Cu2NiSnO4 (P2/m), Mg substituting for Cu (site 1 of 2), 1 in 8 | r²SCAN+rVV10 (remark: doubtful: the moment doesn't fit the electron count, so bands are partly filled on this k-mesh) | total magnetic moment per cell 7.833 Bohr magnetons | largest local magnetic moment (spin contribution) 1.658 Bohr magnetons
Sc2Ir3Rh3B4 (P2/m), Ru substituting for Ir (site 1 of 2), 1 in 6 | BEEF-vdW (remark: doubtful) | total magnetic moment per cell 0.004 Bohr magnetons